compound & space group & case & method & remark & net spin moment of the cell [μB] & largest spin moment on one atom [μB] \\
\hline
Pb$_{3}$GeSi$_{3}$C$_{5}$ & P3m1 & substitutional bismuth on the lead site (BiPb) (site 1 of 3), 1-in-9 replacement & DFT-PBE & doubtful & 0.123 & 0.016 \\